Computed values

CaLa2Cu2O7 (space group I4/mmm)
functional: DFT-HSE06
theoretical band gap: 1.64 eV

Cu10SrY (space group Pmmm)
functional: DFT-r2SCAN
electrons per atom (filled shells, Y 4d): 2.2
band centre from the Fermi level (filled shells, Y 4d): -2.82 eV
electrons per atom (filled shells, Cu 3d): 9.8
band centre from the Fermi level (filled shells, Cu 3d): -3.15 eV